| formula | space group | functional | absorption of a small sphere in water (400 to 700 nm) [μm²/μm³] | absorption of a small sphere in water (700 to 1350 nm) [μm²/μm³] |
|---|---|---|---|---|
| AgPtAuO4 | Imma | r2SCAN | 9.8 | 4.3 |
| La2PtGa8 | P4/mmm | r2SCAN | 14 | 3.9 |
| BiSb | P2/m | r2SCAN+rVV10 | 7.4 | 2.4 |
| PaNi2H6 | P6/mmm | r2SCAN | 18 | 7.8 |